crystal  symmetry  theory  result  lab value
LiLaPt2O6  Pmn21  r2SCAN  density ρ 9.00 g/cm3; energy relative to competing phases 123 meV atom⁻¹  -
Lu-Y-Co compound LuYCo4  F-43m, no. 216  r2SCAN  density ρ 9.23 g/cm3; energy relative to competing phases 30 meV atom⁻¹; energy of cohesion 4.70 eV atom⁻¹; Fermi-level density of states 1.05 per eV per atom  -
BaMoO3  P63/mmc  r2SCAN  density ρ 6.72 g/cm3; energy relative to competing phases 36 meV atom⁻¹  BaMoO3 (cubic perovskite, Pm-3m): density 7.08 g/cm³ (theoretical density)
Pt4Ge3Sb2Te3  P-1, no. 2  r²SCAN+rVV10  density ρ 10.43 g/cm3; energy relative to competing phases 20 meV atom⁻¹; energy of cohesion 4.64 eV atom⁻¹; Fermi-level density of states 0.04 per eV per atom  -
Cs4BiFeO6  Amm2  r²SCAN+U  density ρ 5.81 g/cm3; energy relative to competing phases 34 meV atom⁻¹  -
Bi4Te (bismuth telluride)  Cm, no. 8  r²SCAN+rVV10  density ρ 9.13 g/cm3; energy relative to competing phases 32 meV atom⁻¹; energy of cohesion 2.58 eV atom⁻¹; Fermi-level density of states 0.072 per eV per atom  -
NdAc3Be4O10 (neodymium actinium beryllium oxide)  P1, no. 1  r2SCAN  density ρ 7.88 g/cm3; energy relative to competing phases 11 meV atom⁻¹  -
CuZnTiO4  Imma  r2SCAN  density ρ 5.32 g/cm3; energy relative to competing phases 41 meV atom⁻¹; energy of cohesion 5.14 eV atom⁻¹  -